First-principles data

| Compound | Symmetry | Case | Method | Remark | Result |
|---|---|---|---|---|---|
| Cu3Al | Pmmn | added Al atom, having taken the site of one Cu, which it pushed off, with the a axis shorter than b | RPBE + defect scattering theory | not checked against measurements; may not be converged with the cell's size; a host atom left its site as it relaxed; may depend on the cell's size; another form has nearly the same energy | residual resistivity in the dilute limit (averaged over directions) 7.60 μΩ cm per at.% |
| PtSi | #62 | interstitial Cl (Cl_i), forcing a single Pt atom off its regular site | r²SCAN + defect scattering theory | not checked against measurements; the crystal distorts easily, so it may depend on the cell; less reliable, as a host atom has left its site; may depend on the cell's size | residual resistivity in the dilute limit (averaged over directions) 67.5 μΩ cm per at.% |
| Al3Ta | #139 | vacancy–C defect pair (V_Al–C_i), V_Al on the 2b site, D0₂₂ type | RPBE + defect scattering theory | not checked against measurements; only the initial slope, as a whole at.% may add far less; spin-orbit coupling would change it | residual resistivity in the dilute limit (averaged over directions) 33.0 μΩ cm per at.% |
| Ti5Si3 | #193 | O at a vacancy of Si near Si on Ti's site, single substitution at one Ti site, Wyckoff 4d | PBEsol + defect scattering theory | not checked against measurements; only the initial slope, as a whole at.% may add far less; probably only metastable against splitting into two defects | residual resistivity in the dilute limit (averaged over directions) 115 μΩ cm per at.% |
| Al3Ir | P63/mmc | interstitial O next to a vacancy of Ir | LAK + defect scattering theory | not checked against measurements; the lattice has imaginary phonons in one or more functionals; a host atom left its site as it relaxed; may depend on the cell's size | residual resistivity in the dilute limit (averaged over directions) 91.2 μΩ cm per at.% |
| CuAl | #12 | vacancy–H defect pair (V_Cu–H_i), Cu vacancy at the 4i site, nearest neighbor Al at 2.49 Å, β = 125° | LAK + defect scattering theory | not checked against measurements | residual resistivity in the dilute limit (averaged over directions) 6.77 μΩ cm per at.% |
| Ru2Al3 | I4/mmm | N at a vacancy of Ru near Ru on Al's site, replacing one 2a Al atom | r²SCAN + defect scattering theory | not checked against measurements | residual resistivity in the dilute limit (averaged over directions) 95.7 μΩ cm per at.%; residual resistivity in the dilute limit (along a) 65.4 μΩ cm per at.%; residual resistivity in the dilute limit (along c) 156 μΩ cm per at.% |
| CoSi2 | #225 | interstitial O (O_i), forcing a single Co atom off its regular site | LAK + defect scattering theory | not checked against measurements; less reliable, as a host atom has left its site; another form may be the real one; another form has nearly the same energy | residual resistivity in the dilute limit 26.1 μΩ cm per at.% |
| Ir | #225 | vacancy–C defect pair (V_Ir–C_i) | RPBE + defect scattering theory | - | residual resistivity in the dilute limit 5.38 μΩ cm per at.% |
| AuAl | #11 | interstitial Cl (Cl_i), with one Au atom displaced from its lattice site, β = 92° | RPBE + defect scattering theory | not checked against measurements; less reliable, as a host atom has left its site; may depend on the cell's size | residual resistivity in the dilute limit (averaged over directions) 28.8 μΩ cm per at.% |
| WSi2 | I4/mmm | interstitial B next to a vacancy of W, in a hole beside the vacant site | LAK + defect scattering theory | not checked against measurements; only the initial slope, as a whole at.% may add far less | residual resistivity in the dilute limit (averaged over directions) 397 μΩ cm per at.% |
| Ru | P63/mmc | interstitial N next to a vacancy of Ru | RPBE + defect scattering theory | - | residual resistivity in the dilute limit (averaged over directions) 9.75 μΩ cm per at.% |